Simulation summary

We ran r2SCAN+rVV10 on a top Mg atom (originally bonded to 5 O) carrying 2 Cl and 1 CH3CN (the surface has 2 H on its O atoms) on unpassivated MgO(100) surface (1.41 nm² supercell) (remark: a state may be metastable) and found that its Bader atomic charge of Mg is 1.74 e, its total Bader charge of the ligands is -1.76 e, its outward displacement of the Mg atom is 1.23 Å, its smallest bond length linking the magnesium atom to the surface is 2.01 Å and its number of surface bonds retained by the Mg atom is 2.
We ran r2SCAN+rVV10 on rescaled PBEsol geometries on the open step along [11-2] on the (111) surface of CoSi2 (cobalt silicide) (fluorite structure, unreconstructed, full Si-Co-Si trilayer termination, single-layer step on vicinal (597), terrace width 13.2 Å, most stable edge in PBEsol at midpoint chemical potentials, lowest-coordinated edge atom 5-fold Si, 1 excess Si per period relative to bulk and terraces) (remark: this method missed its lab check) and found that its step formation energy per period at chemical potentials midway between the elemental limits is 1366 meV, its step energy per unit length at chemical potentials midway between the pure-element limits is 210.1 meV/Å, its step formation energy per period in the Co-rich limit (μ_Co of pure Co) is 1690 meV and its step formation energy per period in the Si-rich limit (μ_Si of pure Si) is 1042 meV.